Simulation summary

4H-CSi, silicon–fluorine complex (SiC–FC), most stable configuration of each charge state | DD-r2SCAN (remark: not checked against measurements) | relaxation volume ΔV$_{rel}$ of the +3 charge state, Fermi energy at the valence band edge: 20.5 Å3 | ΔV$_{rel}$ (q = +3, E$_F$ = E$_C$): 21.9 Å3 | ∂E^f/∂ε$_{biax}$, (001) plane, tensile ε > 0, q = +3, E$_F$ = VBM: -613 meV/% | rate of change of the formation energy with uniaxial-stress tensile strain along [100], q = +3, Fermi energy at the valence band edge, lowest value over orientations: -299 meV/% | upper limit over orientations of the formation energy vs. tensile strain slope, uniaxial stress along [100], charge +3, Fermi energy at the valence band edge: -174 meV/%